Calculated properties

Formula & Symmetry & System & Method & Remark & Result \\
\hline
IrCs$_2$ClBr$_5$ (100) surface & I4mm, tetragonal & film 3.7 angstroms in thickness & BEEF-vdW & doubtful: it includes the strain energy of another functional's geometry & surface energy σ 0.17 J m-2 \\
LaPtPdAl2 & P4/nmm & (100) surface, 8.7 Å film & HSE06 hybrid DFT & - & computed VBM–CBM gap 0.00 eV \\
AlSi$_2$O$_6$ & C222, orthorhombic & neutral H in an interstitial position (H$_{i}$), 36-atom supercell, elemental reference states & BLYP & doubtful: it includes the strain energy of another functional's geometry & formation energy E$_f$ -1.14 eV \\
Ti4RuFe3 & P4/mmm & - & SevenNet-0 (machine-learned potential) & - & average volume per atom 13.3 A^3/atom \\
CoIrTi$_4$ (110) surface & P4/mmm, tetragonal & film 8.5 angstroms in thickness & DFT (PBEsol) & - & electron work function 4.12 eV \\
La3Zn2Ga & Cmmm & - & DFT (PBEsol) & without LO-TO splitting & highest phonon wavenumber at q = 0 (without LO–TO splitting) 149 cm-1 \\
AlGaMgO$_4$ & Cm, monoclinic & neutral vacant O site (Va$_{O}$) (site 3 of 6), supercell size: 28 atoms & BEEF-vdW & - & computed max. energy gap near E$_F$ 2.554 eV; computed gap between the highest occupied and lowest unoccupied levels 2.554 eV \\
Co$_3$Nb (0001) surface & R$\bar{3}$m, rhombohedral & film 20.5 angstroms in thickness & r2SCAN meta-GGA & doubtful & surface energy σ 1.93 J m-2 \\
PtTi$_3$C$_2$ & P6$_3$/mmc, hexagonal & neutral vacant C site (Va$_{C}$), supercell size: 48 atoms & r2SCAN meta-GGA & - & mean outward relaxation of the nearest neighbours around the defect 0.067 Å; largest displacement magnitude among host-lattice atoms 0.072 Å \\
Ga$_2$Co$_3$Fe (101) surface & P4/mmm, tetragonal & film 10.8 angstroms in thickness & r2SCAN meta-GGA & - & DOS within ~0.2 eV of E$_F$ 0.430 states/eV per atom; largest on-site spin moment 3.169 μ_B \\
BeO & F-43m & (110) surface, 13.4 Å film & DFT (PBEsol) & - & surface energy σ 1.63 J m-2 \\
AuPdPt$_4$ & P4/mmm, tetragonal & neutral Pt antisite on the Pd site (Pt$_{Pd}$), 24-atom supercell, elemental reference states & PET-MAD-S 1.6 (machine-learned potential) & - & formation energy E$_f$ 0.04 eV \\
Sn$_4$AgNi$_2$ & R$\bar{3}$m, rhombohedral & - & r2SCAN+rVV10 & - & ΔE$_f$ -0.14 eV per atom \\
A15 V$_3$Ge & Pm$\bar{3}$n, cubic & Mg at the Ge position (Mg$_{Ge}$), 1 of 8 replaced & r2SCAN meta-GGA & - & substitution energy 3.42 eV \\
NiPdF$_6$ & R$\bar{3}$, rhombohedral & - & HSE12 & - & largest on-site spin moment 1.794 μ_B \\
AlZnPtRu & F$\bar{4}$3m, cubic & neutral Zn antisite on the Ru site (Zn$_{Ru}$), supercell size: 32 atoms & BEEF-vdW & - & DOS within ~0.4 eV of E$_F$ 0.261 states/eV per atom \\
InGa2AlP4 & I-4 & Sn substituting for Al, 1 in 5 & HSE06 hybrid DFT & - & computed max. energy gap near E$_F$ 2.156 eV; computed gap between the highest occupied and lowest unoccupied levels 0.000 eV \\
Nb$_6$TaC$_2$N$_5$ & P$\bar{6}$m2, hexagonal & O at the N position (O$_{N}$) (site 1 of 3), x_O = 20% & r2SCAN meta-GGA & - & DOS within ~0.4 eV of E$_F$ 0.244 states/eV per atom \\
Al$_4$AuPdY$_2$ (010) surface & Amm2, orthorhombic & film 10.9 angstroms in thickness & WC & doubtful: it includes the strain energy of another functional's geometry & surface energy σ 1.65 J m-2 \\
Pd6Cu5Ge & Cmmm & (010) surface, 6.3 Å film & BEEF-vdW & - & electron work function 4.97 eV \\
Cu$_2$Ir$_3$ & R$\bar{3}$m, rhombohedral & - & MACE-MPA-0 (machine-learned potential) & - & C$_{44}$ 82.77 GPa; Hill-averaged Poisson ratio 0.314; longitudinal wave speed c$_L$ in a polycrystal 4.980 km s⁻¹; transverse sound velocity v$_t$ of the polycrystalline aggregate 2.592 km s⁻¹; θ$_D$ from elastic constants 361.3 K \\
MgZnSiO4 & Pmc21 & neutral Si vacancy, 28-atom cell & HSE06 hybrid DFT & doubtful & computed max. energy gap near E$_F$ 2.574 eV; computed gap between the highest occupied and lowest unoccupied levels 1.026 eV; total spin magnetic moment of the cell 2 μ_B; largest on-site spin moment 0.699 μ_B \\
Co2Ni3As2 & Ibam & - & HSE06 hybrid DFT & doubtful: it includes the strain energy of another functional's geometry & ΔE$_f$ -0.02 eV per atom \\
Hf2BN & Cmcm & neutral Hf vacancy (5-fold site), 32-atom cell, from the pure elements & PET-MAD-S 1.6 (machine-learned potential) & - & formation energy E$_f$ 2.47 eV \\